intact Si–Si bond close to the Si$_{4}$O$_{5}$N$_{2}$/Si(001) interface, 1.0 Å into the Si from interface 1, total charge 0, reaction: Si-Si + HF → Si-F + H-Si by RPBE (remark: one path at one site in one model; not checked against measurements) -> energy of the initial state relative to the neutral site alone and HF in the gas 0.19 eV, energy of the transition state relative to the neutral site alone and HF in the gas 1.57 eV, energy of the final state relative to the neutral site alone and HF in the gas -0.07 eV